We ran DFT (r2SCAN) on Ca3Zn4Si2 (space group C2/m) and found that its imaginary part of the interband dielectric function at 0.5 eV is 13, its imaginary part of the interband dielectric function at 0.75 eV is 11, its imaginary part of the interband dielectric function at 1 eV is 13, its imaginary part of the interband dielectric function at 1.25 eV is 28, its imaginary part of the interband dielectric function at 1.5 eV is 27 and its imaginary part of the interband dielectric function at 2 eV is 17.
We ran DFT (r2SCAN) on Li2Cu2HfS4 (space group C2/m) and found that its ΔE(VB1–VB2) is 0.16 eV.
When GaAgCa2 (space group No. 38) is calculated with DFT (r2SCAN), the g(EF) is 0.83 per eV per atom.
We ran r²SCAN+rVV10 on Cs3Sb2Br9 (space group No. 164) and found that its avg. Bader charge (Cs) is 0.87 e, its avg. Bader charge (Sb) is 1.40 e and its avg. Bader charge (Br) is -0.60 e.